Computed values

When the 121Sb Mössbauer spectrum of LiBa2Cu3Sb4 (P-4m2) is calculated with r2SCAN, the mean isomer shift against InSb is 0.11 mm/s.
We ran HSE06 on tetragonal Zr2Si2TeS (P4mm, no. 99) and found that its computed band gap with spin-orbit coupling is 0.00 eV.